First-principles data

## Ag2MnWO6 in R3
DFT (PBEsol) results
calculated E<sub>gap</sub>: 1.1 eV

## SnSi<sub>3</sub>O<sub>6</sub> in R-3, #148
hybrid DFT (HSE06) results
calculated E<sub>gap</sub>: 2.0 eV

## VAgCd2 in P4/mmm
DFT (r2SCAN) results
calculated E<sub>gap</sub>: 0.0 eV

## Au<sub>4</sub>NbTa<sub>7</sub> in I4mm, #107
HISS results
calculated E<sub>gap</sub>: 0.0 eV

## CB<sub>4</sub>Cl<sub>6</sub>O in R3m, #160
HSE06+D3 results
calculated E<sub>gap</sub>: 5.4 eV

## rock-salt SnTe in Fm-3m
vdW-DF-cx results
calculated E<sub>gap</sub>: 0.0 eV
experiment: band gap = 0.3 eV (rock-salt, 0 K, direct)

## GeSiO<sub>4</sub> in I4<sub>1</sub>md, #109, -1.5% biaxial strain in the (001) plane
GW (G₀W₀@PBE) results
calculated E<sub>gap</sub>: 5.9 eV

## Cr<sub>2</sub>OTeBr<sub>2</sub> in Pmmn, #59, at 1 GPa
PBEsol+DMFT results
calculated E<sub>gap</sub>: 0.0 eV

## Zn<sub>2</sub>Si<sub>2</sub>As<sub>3</sub>P in C2, #5
evGW0@r²SCAN results
calculated E<sub>gap</sub>: 1.7 eV

## Ir3Co in I4/mmm
hybrid DFT (HSE06) results
calculated E<sub>gap</sub>: 0.0 eV

## Co2CuAl3 in P3m1
DFT (PBEsol) results
calculated E<sub>gap</sub>: 0.0 eV

## Au<sub>3</sub>AsS<sub>4</sub> in I-42m, #121
TASK results
calculated E<sub>gap</sub>: 0.0 eV

## ZrPd6Bi in P4/mmm
rev-vdW-DF2 results
calculated E<sub>gap</sub>: 0.0 eV

## In<sub>3</sub>AgAs<sub>2</sub>S<sub>2</sub> in P-4m2, #115
vdW-DF-C09 results
calculated E<sub>gap</sub>: 0.0 eV

## Hf<sub>5</sub>Ta<sub>4</sub> in P-3m1, #164
hybrid DFT (HSE06) results
calculated E<sub>gap</sub>: 0.0 eV

## Ni<sub>7</sub>Co<sub>3</sub> in Amm2, #38, -1% uniaxial strain along [100]
rMS-RPBEl results
calculated E<sub>gap</sub>: 0.0 eV